First-principles data

When intermetallic NbIrPt(112) (Imm2) is calculated with r2SCAN, the specific surface energy is 2.47 J m-2.

We ran VASP (HSE06 on PBE+U geometries) on Al12Ga24N36 containing mercury as an impurity and found that its log₁₀ of the hole capture constant cp is -11.3 cm³/s, its DLTS peak position is 599 K and its radiative electron trapping coefficient is 0.328 10⁻¹³ cm³/s.